Computed values

SnF4(001) surface, top Sn atom (originally bonded to 6 F) carrying 3 H (the surface has 3 F fewer), 1.65 nm² cell; r²SCAN+rVV10 (remark: a state may be metastable); Bader charge of the Sn atom 2.04 e; total Bader charge of the ligands -0.84 e; outward displacement of the Sn atom 0.01 Å; length of the Sn atom's shortest bond to the surface 2.10 Å; number of the Sn atom's remaining bonds to the surface 3